DFT results

## lone Ir ad-atom on Ag(111)
r2SCAN+rVV10 results
d_min(adatom–Ag) at the saddle point of the lowest-energy hopping path: 2.58 Å
height h at the TS of the most favorable hop, above the top atom of the clean surface: 1.87 Å
net atomic charge from Bader analysis at the saddle of the easiest hop: -0.26 e
absolute Hirshfeld spin moment of the adatom at the saddle point of the easiest hop: 1.60 Bohr magnetons